SrCuInSe3 [P21/m], at 300 K | r2SCAN+rVV10 | median phonon mean free path for heat conduction 19 nm | median vg of heat-carrying phonons 1.9 km/s | median lifetime of the phonons responsible for heat conduction 9.5 ps